Computed values

We ran DFT (PBEsol) on Au8Sb (space group #139) and found that its formation energy is 0.0 eV per atom. We ran DFT-LDA on UAuSn (space group #194) (remark: doubtful: it includes the strain energy of another functional's geometry) and found that its formation energy is -0.1 eV per atom. When Ti6CuRhPt4 (space group #139) is calculated with DFT (PBEsol), the formation energy is -0.8 eV per atom. We ran r²SCAN+rVV10 on MnFePt2Ni8 (space group C2/m) and found that its formation energy is -0.2 eV per atom. We ran r2SCAN meta-GGA on NbVO4 (space group #26) and found that its formation energy is -2.7 eV per atom. We ran PET-OMAD-S (machine-learned potential) on BaY3Ru (space group #194) and found that its formation energy is -0.1 eV per atom. We ran DFT (PBEsol) on Ru4NiPt3Al8 (space group #139) and found that its formation energy is -0.9 eV per atom. When LiTl2GaF6 (space group P-3m1) is calculated with SevenNet-l3i5 (machine-learned potential), the formation energy is -2.4 eV per atom. When La3PdGa3Ge2 (space group #189) is calculated with MACE-MPA-0 (machine-learned potential), the formation energy is -0.8 eV per atom. We ran HSE06 hybrid DFT on Lu8O8H7F (space group #160) and found that its formation energy is -2.5 eV per atom. When LaHfGe3 (space group #194) is calculated with r2SCAN meta-GGA, the formation energy is -0.8 eV per atom. When MgZrIrIn (space group #216) is calculated with MACE-MPA-0 (machine-learned potential), the formation energy is -0.4 eV per atom.